Calculated properties

amorphous Si55N22O6H17 (density 2.617 g/cm³)
functional: r2SCAN+rVV10
remark: a learned potential made the glass
constant-volume specific heat (harmonic approximation, 500 K): 0.986 J/g·K
constant-volume specific heat (harmonic approximation, 600 K): 1.05 J/g·K

amorphous Al60Si40 oxynitride with 31% N
functional: r2SCAN+rVV10
remark: a learned potential made the glass
constant-volume specific heat (harmonic approximation, 500 K): 0.991 J/g·K
constant-volume specific heat (harmonic approximation, 600 K): 1.05 J/g·K

Co80Hf7B13 glass
functional: r²SCAN
remark: a learned potential made the glass
constant-volume specific heat (harmonic approximation, 100 K): 0.205 J/g·K
constant-volume specific heat (harmonic approximation, 150 K): 0.279 J/g·K
constant-volume specific heat (harmonic approximation, 200 K): 0.320 J/g·K
constant-volume specific heat (harmonic approximation, 250 K): 0.346 J/g·K
constant-volume specific heat (harmonic approximation, 300 K): 0.362 J/g·K
constant-volume specific heat (harmonic approximation, 400 K): 0.380 J/g·K

amorphous Pb11.4Ge4.3As25.7Se58.6
functional: r2SCAN+rVV10
remark: a learned potential made the glass
constant-volume specific heat (harmonic approximation, 100 K): 0.199 J/g·K
constant-volume specific heat (harmonic approximation, 150 K): 0.231 J/g·K
constant-volume specific heat (harmonic approximation, 200 K): 0.246 J/g·K
constant-volume specific heat (harmonic approximation, 250 K): 0.254 J/g·K
constant-volume specific heat (harmonic approximation, 300 K): 0.259 J/g·K
constant-volume specific heat (harmonic approximation, 400 K): 0.264 J/g·K

Co73Nb16Fe6Si5 glass
functional: r²SCAN
remark: a learned potential made the glass; some cells are partly ordered
constant-volume specific heat (harmonic approximation, 100 K): 0.222 J/g·K
constant-volume specific heat (harmonic approximation, 150 K): 0.297 J/g·K
constant-volume specific heat (harmonic approximation, 200 K): 0.335 J/g·K
constant-volume specific heat (harmonic approximation, 250 K): 0.355 J/g·K
constant-volume specific heat (harmonic approximation, 300 K): 0.367 J/g·K
constant-volume specific heat (harmonic approximation, 400 K): 0.380 J/g·K

amorphous 53.8GeO2·38.7PbO·7.5Al2O3
functional: r2SCAN+rVV10
remark: a learned potential made the glass
constant-volume specific heat (harmonic approximation, 500 K): 0.403 J/g·K
constant-volume specific heat (harmonic approximation, 600 K): 0.418 J/g·K

amorphous 45.9Ta2O5·27.5La2O3·10.1Nb2O5·16.5TiO2
functional: r2SCAN+rVV10
remark: a learned potential made the glass
constant-volume specific heat (harmonic approximation, 100 K): 0.148 J/g·K
constant-volume specific heat (harmonic approximation, 150 K): 0.214 J/g·K
constant-volume specific heat (harmonic approximation, 200 K): 0.264 J/g·K
constant-volume specific heat (harmonic approximation, 250 K): 0.302 J/g·K
constant-volume specific heat (harmonic approximation, 300 K): 0.330 J/g·K
constant-volume specific heat (harmonic approximation, 400 K): 0.366 J/g·K

amorphous Ge27Te38Se35
functional: r2SCAN+rVV10
remark: a learned potential made the glass
constant-volume specific heat (harmonic approximation, 500 K): 0.256 J/g·K
constant-volume specific heat (harmonic approximation, 600 K): 0.258 J/g·K